First-principles data

According to r²SCAN+rVV10//rev-vdW-DF2, Cu(CH3)(a) → Cu(a) + CH3(a) on the (111) face of copper (remark: this method puts whole depositions too far uphill) has a ΔE of reaction with adsorbates at infinite separation of 0.06 eV.

According to rev-vdW-DF2//r²SCAN+rVV10, the reaction Ru(EtCp)2 → C14H17Ru* + H* (by C-H scission, on the surface's metal atoms; Ru(EtCp)2 = bis(ethylcyclopentadienyl)ruthenium) at a full inhibitor layer of acetylacetone (enol) (bound by Hacac → C5H7O2* + ½ H2; 3.4 per nm²), less one molecule per cell, on clean TiN (100) facet (lateral cell area: 1.78 nm²) (remark: not checked against measurements; a product has no bond to the surface, and might desorb) has a final-state energy with products adsorbed, relative to reactants at infinite separation of 1.17 eV.

At the rev-vdW-DF2//r²SCAN+rVV10 level, the reaction [C2H5O]* + Hf(NMe2)4 → NMe2* + [C2H5O]Hf(NMe2)3 (Hf(NMe2)4 = tetrakis(dimethylamido)hafnium) at a full inhibitor layer of ethanol (bound by EtOH + OH* → C2H5O* + H2O; 4.1 per nm²), less one molecule per cell, on amorphous TiO2 with 4.1 OH per 100 Å² of surface (lateral cell area: 1.46 nm²) (remark: not checked against measurements; in the adsorbed product the ligand only bridges to the surface; one patch of a glass that a learned potential made) shows a final-state energy with products adsorbed, relative to reactants at infinite separation of -1.21 eV.

According to r²SCAN+rVV10, the reaction Sn (second layer) + Si (top layer) → Sn (top layer) + Si (second layer) (direct exchange between the top two layers; the two bonded atoms swap places directly, with no adatom or vacancy to help) on Cl-covered Si(001)-2×1 (2.36 nm² cell) (remark: not checked against measurements) has a reaction energy of 0.00 eV.

At the RPBE//r²SCAN+rVV10 level, the etch step *Al + *OH + HBr(g) → *Al-Br + H2O(g) (HBr turning OH into H2O) on OH/H-terminated AlN(10-10) (one OH per surface Al, one H per surface N) (periodic slab with a lateral area of 0.93 nm²) (remark: not checked against measurements; the surface is metastable, as it has a lower form) shows an E_rxn (non-interacting products minus non-interacting reactants) of -0.05 eV, an energy of reaction from infinitely separated reactants to surface-bound products prior to desorption of -0.14 eV and a desorption energy E_des of the volatile product of 0.09 eV.

According to RPBE//rev-vdW-DF2, the reaction HCHO* → CH2* + O* on Ir(211) (remark: not checked against measurements) has a ΔE of reaction with adsorbates at infinite separation of -0.66 eV.

According to RPBE//rev-vdW-DF2, the reaction CH3CO* → CH3C* + O* on Ru/Si-terminated CsCl-type RuSi(110) (remark: not checked against measurements) has a ΔE of reaction with adsorbates at infinite separation of 0.19 eV.

At the RPBE//rev-vdW-DF2 level, the reaction Ru(chd)* → Ru* + chd* on Ru(0001) (chd: 1,3-cyclohexadiene) (remark: this method puts whole depositions too far uphill) shows a ΔE of reaction with adsorbates at infinite separation of 0.55 eV.

At the r²SCAN+rVV10//rev-vdW-DF2 level, the step in which adsorbed CCHCHCHCCHCH2CO and adsorbed O react to give adsorbed CCHCHCHCCCH2CO and adsorbed OH on Rh(211) (remark: not checked against measurements; the slab's lower magnetic state isn't used) shows a ΔE of reaction with adsorbates at infinite separation of -0.36 eV.

According to r²SCAN+rVV10//rev-vdW-DF2, Ni(CH2CHCH2)(CH2CCH2)* → Ni(CH2CHCH2)* + CH2CCH2* on Ni-terminated δ-Ni2Si(100) (lattice parameters b < a < c) (remark: this method puts whole depositions too far uphill) has a ΔE of reaction with adsorbates at infinite separation of -0.07 eV.

According to r²SCAN+rVV10//rev-vdW-DF2, the reaction AlH3* + RhCl3* → AlH3Cl* + RhCl2* on Al/Rh-terminated RhAl(110) (remark: this method puts whole depositions too far uphill) has a ΔE of reaction with adsorbates at infinite separation of -1.05 eV.

At the rev-vdW-DF2//r²SCAN+rVV10 level, the reaction HfCp2Cl2 → HfC10H8Cl* + H* + H* + Cl* (in which further bonds part too; HfCp2Cl2 = dichlorobis(cyclopentadienyl)hafnium) on clean W(110) surface (lateral cell area: 1.13 nm²) (remark: not checked against measurements; other bonds change too) shows a reaction energy from the separated reactants to the adsorbed products, with the surface annealed of -5.30 eV.

According to optB88-vdW//rev-vdW-DF2, the step in which adsorbed CH3CH(CH3)NCHCHO and adsorbed O react to give adsorbed CH3CH(CH3)NCHCO and adsorbed OH on Ni(111) (remark: not checked against measurements) has a ΔE of reaction with adsorbates at infinite separation of -0.05 eV.

At the RPBE//rev-vdW-DF2 level, the reaction CO2* → CO* + O* on Si-terminated CoSi2(111) precovered with 3.6 CO per nm² (simulation cell of 1.12 nm² in the surface plane) (remark: not checked against measurements) shows a ΔE of reaction with adsorbates at infinite separation of 0.36 eV.

At the optB88-vdW//r²SCAN+rVV10 level, the reaction Ru(tmm)(CO)3 → Ru(tmm)(CO)2* + CO (Ru(tmm)(CO)3 = tricarbonyl(trimethylenemethane)ruthenium) at a full inhibitor layer of HCOOH (bound by HCOOH + NH2* → CHO2* + NH3; 4.3 per nm²) on non-crystalline Si3N4 with 4.3 surface NH2 and 4.3 surface NH per square nanometer (lateral cell area: 1.16 nm²) (remark: not checked against measurements; its edge-sharing tetrahedra may be unusually reactive; one patch of a glass that a learned potential made; the slab has a lower form) shows a final-state energy with products adsorbed, relative to reactants at infinite separation of 0.32 eV and a reaction energy to the fully separated products, referenced to the separated reactants of 0.70 eV.

According to rev-vdW-DF2//r²SCAN+rVV10, the reaction Mg(C5H5)2(g) → MgC5H5* + C5H5* (dissociative adsorption; MgC5H5 goes to the Ga atom and C5H5 to the N atom) at two bonded surface atoms (bare Ga and bare N) on clean (11-20)-oriented GaN surface (1.14 nm² slab cell) (remark: not checked against measurements; one fragment hasn't reached its own site) has an energy of the product relative to the separated reactants of -1.21 eV.